Computed values

crystal & space group & case & functional & result \\
\hline
ordered Sr$_{0.5}$Ca$_{0.5}$FeO$_3$ & P4/mmm, tetragonal & biaxially strained by -1.5% in the (100) plane & PBE & density of states within about 0.2 eV of the Fermi energy 0.223 states/eV per atom; spin polarisation near the Fermi level -33.47 %; highest spin magnetic moment among all atomic sites 2.698 μB; mean biaxial stress (tension positive) -3.435 GPa \\
ordered Cd$_{0.5}$Zn$_{0.5}$O & P4/nmm, tetragonal & at the lattice parameters of GeZnO$_2$ & WC & density of states within about 0.2 eV of the Fermi energy 0.319 states/eV per atom \\
Ti$_3$AlN$_4$ & R$\bar{3}$m, rhombohedral & - & LDA & density of states within about 0.2 eV of the Fermi energy 0.357 states/eV per atom \\
rutile-type tantalum(IV) oxide & - & - & PBE & density of states within about 0.2 eV of the Fermi energy 0.386 states/eV per atom \\
BaCrSb2 & I4/mmm & +1.6% uniaxial strain along [001], other dimensions held & PBEsol & density of states within about 0.2 eV of the Fermi energy 0.727 states/eV per atom; highest spin magnetic moment among all atomic sites 3.119 μB; ΔE vs. the undeformed cell 1.294 meV/atom; uniaxial stress (+ tensile, − compressive) 0.990 GPa \\
indium monobismuthide & P4/nmm, tetragonal & - & LDA & density of states within about 0.2 eV of the Fermi energy 0.258 states/eV per atom; average Fermi velocity 6.832 10⁵ m/s \\
γ′-Ni$_2$Fe$_2$N & - & - & r2SCAN & density of states within about 0.2 eV of the Fermi energy 0.642 states/eV per atom; spin polarisation near the Fermi level -64.66 %; highest spin magnetic moment among all atomic sites 2.631 μB \\
NiAuCuAl & F$\bar{4}$3m, cubic & - & PBE & density of states within about 0.2 eV of the Fermi energy 0.436 states/eV per atom; average Fermi velocity 7.899 10⁵ m/s \\